[HSE06] glassy Hf16.67O66.67Si16.67, tantalum-on-hafnium substitution (TaHf), mean over sites (remark: this method missed its lab check; a learned potential made the glass; only 3 of 6 sites gave a value; often inside a band): vertical level position in the gap measured from EV, charge change 0 to -1 = 6.10 eV, vertical trap depth below the conduction band edge for q = 0 → -1 = -0.16 eV
[HSE06] glassy N40O20Si40, vanadium-on-silicon substitution, mean over sites (remark: this method missed its lab check in oxides; a learned potential made the glass): vertical level position in the gap measured from EV, charge change +1 to 0 = 1.89 eV, vertical trap depth below the conduction band edge for q = +1 → 0 = 2.79 eV, vertical level position in the gap measured from EV, charge change 0 to -1 = 3.17 eV, vertical trap depth below the conduction band edge for q = 0 → -1 = 1.51 eV, vertical level position in the gap measured from EV, charge change -1 to 0 = 1.32 eV, vertical trap depth below the conduction band edge for q = -1 → 0 = 3.37 eV